First-principles data

We ran PBEsol on CuAg2In in I4/mmm and found that its average DOS within approximately ±0.2 eV of the Fermi level is 0.299 states/eV per atom and its average band velocity magnitude at E$_{F}$ is 11.81 10⁵ m/s.